{"formula": "GeBi2S2Te2", "sg": "R3m", "case": "sheet, 1 layer", "xc": "r2SCAN+rVV10", "remark": "doubtful", "electron affinity (EA) [eV]": 3.93}
{"formula": "Al3 Ge2 Hf3 Pt1(10-10) surface", "sg": "P-62m, #189", "case": "11.7 Å film", "xc": "SG4", "DOS near EF (about ±0.2 eV) [states/eV per atom]": 0.543}
{"formula": "Fe1 Ni1 Sn2 Zr2", "sg": "P42₁2, #90", "xc": "PBEsol", "DOS near EF (about ±0.4 eV) [states/eV per atom]": 0.822}
{"formula": "Cu1 In5 Y1", "sg": "P4/mmm, #123", "xc": "HSE06", "DOS near EF (about ±0.4 eV) [states/eV per atom]": 0.358}
{"formula": "F5 Na1 O1 Rb2 Zr1(100) surface", "sg": "I4mm, #107", "case": "6.1 Å film", "xc": "PBEsol", "calculated Eg^dir [eV]": 4.461}
{"formula": "Sb4 Te3", "sg": "R-3m, #166", "case": "substitutional S on the Te site (3-fold site), 16.7% S", "xc": "HSE06", "calculated energy gap between occupied and unoccupied states [eV]": 0.085}
{"formula": "Au3 O4(010) surface", "sg": "P2₁/c, #14", "case": "13.6 Å film", "xc": "HSEsol", "calculated band-gap energy [eV]": 0.00}
{"formula": "Mg1 Pb3 Se2 Te2", "sg": "R3m, #160", "xc": "PBEsol", "calculated widest DOS gap near the Fermi level EF [eV]": 0.421, "calculated energy gap between occupied and unoccupied states [eV]": 0.421}